Calculated properties

Sr3CaZn2 (P4/mmm) by PBEsol (remark: without LO-TO splitting) -> ω_max(Γ) 131 cm⁻¹
β-WB (Cmcm), +1% uniaxial strain along [001] by PBEsol (remark: without LO-TO splitting) -> ω_max(Γ) 651 cm⁻¹
monoclinic Zn4CuAg (C2/m, no. 12) by PET-OMat-S (machine-learned potential) (remark: without LO-TO splitting) -> ω_max(Γ) 197 cm⁻¹
YSi2 (P6/mmm), +3.6% uniaxial strain along [1-100] by r2SCAN (remark: without LO-TO splitting) -> ω_max(Γ) 440 cm⁻¹
monoclinic AlNaSe2 (C2, no. 5) by r2SCAN (remark: without LO-TO splitting) -> ω_max(Γ) 443 cm⁻¹
rhombohedral GaYF6 (R-3, no. 148), on the lattice of InGaF6 by PBEsol (remark: without LO-TO splitting) -> ω_max(Γ) 607 cm⁻¹
orthorhombic Ga2CaSe2Te2 (Cccm, no. 66) by HISS (remark: without LO-TO splitting) -> ω_max(Γ) 282 cm⁻¹
cubic AlIrFeTa (F-43m, no. 216) by HSE06 (remark: without LO-TO splitting) -> ω_max(Γ) 301 cm⁻¹
KSbTe2 (P4mm) by PET-OMat-S (machine-learned potential) (remark: without LO-TO splitting) -> ω_max(Γ) 198 cm⁻¹
tetragonal ZrOS by r2SCAN (remark: without LO-TO splitting) -> ω_max(Γ) 572 cm⁻¹
BaSrLaTaO6 (Cm) by SevenNet-0 (machine-learned potential) (remark: without LO-TO splitting) -> ω_max(Γ) 744 cm⁻¹
Zr2CuGe (P4/mmm) by MACE-MPA-0 (machine-learned potential) (remark: without LO-TO splitting) -> ω_max(Γ) 201 cm⁻¹